DFT-r2SCAN predicts that Sn9Si3O16 [C222] has a density of 5.810 g/cm³, a mean distance to the nearest neighbour of 1.913 Å, a lattice constant a of 11.73 Å, a lattice constant b of 11.98 Å, a lattice constant c of 5.728 Å and a mean distance from the Si site to its 6 nearest neighbours of 1.829 Å.
DFT-r2SCAN gives TaO4 [P4/mcc] a density of 7.723 g/cm³, a mean distance to the nearest neighbour of 1.625 Å, a lattice constant a of 4.427 Å, a lattice constant c of 5.374 Å and a mean distance from the O site to its 5 nearest neighbours of 2.101 Å.